First-principles data

Cu3AgCo3 in #107; OFR2; DOS within ~0.4 eV of EF 0.682 states/eV per atom; spin polarization near EF -56.65 %; maximum local spin moment 1.758 Bohr magnetons
CeCo4B4-type Rh4YB4, point defect Al(B), 1 in 16; DFT (PBEsol); DOS within ~0.4 eV of EF 0.402 states/eV per atom
body-centered tetragonal In, point defect Bi(In), 1 in 32; HSE06 hybrid DFT; DOS within ~0.4 eV of EF 0.373 states/eV per atom
AlB2-type TiB2; AM05; DOS within ~0.4 eV of EF 0.136 states/eV per atom
Mo3WTa in #107, vanadium replacing tantalum, 11.1% V; r2SCAN meta-GGA; DOS within ~0.4 eV of EF 0.416 states/eV per atom
Pt2ZrHfLa2 in #15; r²SCAN+SOC; DOS within ~0.4 eV of EF 0.815 states/eV per atom
Sn3Ge7Si2 in P3m1; OFR2 (remark: doubtful); DOS within ~0.4 eV of EF 0.173 states/eV per atom
Ti5Co6Cu in C2/m, neutral Co vacancy (13-fold site), 24-atom cell; DFT-LDA; DOS within ~0.4 eV of EF 0.875 states/eV per atom
Bi4Ti3Ca in #69; HSE06 hybrid DFT; DOS within ~0.4 eV of EF 0.301 states/eV per atom
C15 Pt2La in #227, point defect Au(Pt), 1 in 16; r2SCAN meta-GGA; DOS within ~0.4 eV of EF 0.488 states/eV per atom
CrMo3Ta2C6 in #156, neutral point defect V(Ta) (site 1 of 2), 48-atom cell; r²SCAN-L; DOS within ~0.4 eV of EF 0.408 states/eV per atom
ZnCu4NiSe8 in R3m; WC; DOS within ~0.4 eV of EF 0.760 states/eV per atom
C15 NbCo2 in Fd-3m, Cr substituting for Co, 1 in 16; DFT (PBEsol); DOS within ~0.4 eV of EF 1.457 states/eV per atom
AlTi8 in #139; HSE06 hybrid DFT; DOS within ~0.4 eV of EF 0.749 states/eV per atom
Pd2Ti in #139, point defect In(Pd), 1 in 18; r²SCAN-L; DOS within ~0.4 eV of EF 0.575 states/eV per atom
TiCe3Sb5 in #193, point defect In(Sb) (8-fold site), 1 in 20; DFT (PBEsol); DOS within ~0.4 eV of EF 2.710 states/eV per atom; spin polarization near EF 46.11 %; total spin magnetic moment of the cell 7.489 Bohr magnetons; maximum local spin moment 0.592 Bohr magnetons